DFT results

Crystal	Space group	Functional	Remark	E_mix (ref. HfTiPd2Ge4 and HfZrPd2Ge4, both P4mm) [meV per atom]
Pd4TiZrHf2Ge8	#107	vdW-DF2	doubtful: it includes the strain energy of another functional's geometry	3.670